clean W(110), full inhibitor layer of iodoethane (bound by EtI → C2H4* + I* + ½ H2), supercell area 1.48 nm², surface density 2.7 molecules per nm² by rev-vdW-DF2//r2SCAN+rVV10 (remark: r2SCAN+rVV10 missed its lab check on layers' densities and losses; the first product reacted further) -> mean energy of reaction per molecule -2.81 eV, reaction energy for re-adsorption of the most weakly bound molecule -2.44 eV
amorphous HfO2 surface with an OH density of 6.7 nm⁻², full inhibitor layer of trimethoxy(phenyl)silane (bound by SiPh(OMe)3 + H* → SiC8H11O2* + CH4O), supercell area 1.19 nm², surface density 2.5 molecules per nm² by ωB97M-V//r2SCAN+rVV10 (remark: r2SCAN+rVV10 missed its lab check on layers' densities and losses; one patch of a glass that a learned potential made; sensitive to the site) -> mean energy of reaction per molecule -1.07 eV, reaction energy for re-adsorption of the most weakly bound molecule -0.99 eV
amorphous SiO2 surface with an OH density of 4.1 nm⁻², full inhibitor layer of (dimethylamino)dimethyl(3,3,3-trifluoropropyl)silane (bound by SiMe2(C2H4CF3)(NMe2) + H* → SiC5H10F3* + C2H7N), supercell area 1.45 nm², surface density 2.1 molecules per nm² by HSE06-D3(BJ)//r2SCAN+rVV10 (remark: r2SCAN+rVV10 missed its lab check on layers' densities and losses; one patch of a glass that a learned potential made; the slab has a lower form) -> mean energy of reaction per molecule -1.17 eV, reaction energy for re-adsorption of the most weakly bound molecule -1.26 eV
bare Mo(110), full inhibitor layer of pyridine (bound by pyridine → C5H4N* + ½ H2), 1.54 nm² cell, 4.6 molecules per nm² by RPBE//r2SCAN+rVV10 (remark: r2SCAN+rVV10 missed its lab check on layers' densities and losses) -> mean energy of reaction per molecule -0.28 eV, reaction energy for re-adsorption of the most weakly bound molecule 1.17 eV